We ran DFT-PBEsol on Zn6AuPd2 (P-62m) and found that its average volume per atom is 14.5 Å³ per atom. When In3Au3Pd2 (P31m) is calculated with r2SCAN+SOC, the electronic density of states near the Fermi level (within about 0.4 eV) is 0.232 states/eV per atom. We ran rVV10 on an Ir substitutional on Ge in GeAs2Te4 (R-3m) (1 in 4) (remark: doubtful) and found that its substitutional energy is 0.57 eV. When ordered Ta0.5Nb0.5Se0.25S2.75 (Pm) is calculated with r2SCAN+rVV10, the strong-absorption onset (α = 10 μm⁻¹) is 1.333 eV, the reflectance R at λ = 589 nm is 42.37 %, the refractive index n (λ = 589 nm) is 4.413, the imaginary refractive index (589 nm) is 1.153, the refractive index n (λ = 193 nm) is 1.764 and the imaginary refractive index (193 nm) is 2.257. When CdTiTeO6 (P312) is calculated with OFR2, the calculated direct band gap is 2.724 eV. When a (001)-oriented Pd5S2 surface (C2/c) (5.3 Å film) is calculated with DFT (r2SCAN), the electronic density of states near the Fermi level (within about 0.2 eV) is 0.601 states/eV per atom. When SrBaGe3 (Cmcm) is calculated with PET-OMAD-S (machine-learned potential), the lowest zone-center optical phonon frequency (negative if imaginary) is 19.04 cm-1. When a (110)-oriented HgCd2SSe2 surface (Cmc21) (12.8 Å film) is calculated with hybrid DFT (HSE06), the average nearest-neighbor distance is 2.549 Å, the separation of the film's two opposite outermost atomic planes is 11.10 Å and the minimum atomic pair distance r_min is 2.438 Å. When neutral antisite Mo on the W sublattice (14-fold site) in MoW2Ta (P4mm) (32-atom cell) is calculated with hybrid DFT (HSE06), the electronic density of states near the Fermi level (within about 0.4 eV) is 0.360 states/eV per atom. We ran MACE-MPA-0 (machine-learned potential) on a (11-20)-oriented B8 BaO surface (11.2 Å film) and found that its specific surface energy is 0.53 J/m2. When a Bi substitutional on Ge in Pt2Ge (I4/mmm) (1 in 8) is calculated with DFT-PBEsol, the electronic density of states near the Fermi level (within about 0.4 eV) is 0.289 states/eV per atom. When Ta5MoSi8 (Amm2) is calculated with MACE-MPA-0 (machine-learned potential), the bulk modulus B is 202 GPa. When Bi3In3Se8 (R-3m) is calculated with DFT (LDA), the electronic density of states near the Fermi level (within about 0.4 eV) is 0.244 states/eV per atom. When Co2Ga3Sn (Fmm2) is calculated with BEEF-vdW, the electronic density of states near the Fermi level (within about 0.4 eV) is 0.682 states/eV per atom. We ran hybrid DFT (HSE06) on a (11-20)-oriented FeZrSb surface (P63mc) (6.5 Å film) (remark: doubtful: it includes the strain energy of another functional's geometry) and found that its specific surface energy is 1.19 J/m2. We ran PET-OMAD-S (machine-learned potential) on SnGa3Os8W4 (I4/mmm) and found that its bulk modulus B is 276 GPa. When Nb2LaO6 (C2/m) is calculated with DFT-PBEsol (remark: without LO-TO splitting), the highest optical phonon frequency at Γ is 770 cm-1. We ran GAM on Au8Ag2InGa (C2/m) (remark: doubtful: it includes the strain energy of another functional's geometry) and found that its formation energy is -0.06 eV/atom. When Bi2SnZr6 (P-62m) is calculated with DFT-PBEsol, the lowest zone-center optical phonon frequency (negative if imaginary) is 63.62 cm-1. We ran DFT (r2SCAN) on a (110) film of GaNiTa (about 12 Å thick, with In for the outermost Ga) and found that its work function is 4.23 eV. We ran DFT-PBEsol on AlNiZr (P-62m) and found that its electronic density of states near the Fermi level (within about 0.4 eV) is 0.578 states/eV per atom. We ran r2SCAN+rVV10 on MgRuNiGa (F-43m) and found that its electronic density of states near the Fermi level (within about 0.4 eV) is 0.403 states/eV per atom. We ran r2SCAN+rVV10 on a (100)-oriented Sr2ZnPBi surface (Cmc21) (8.8 Å film) and found that its specific surface energy is 0.76 J/m2. When a Si substitutional on In in InZr2N (P63/mmc) (1 in 8) is calculated with DFT-PBEsol, the substitutional energy is 0.11 eV.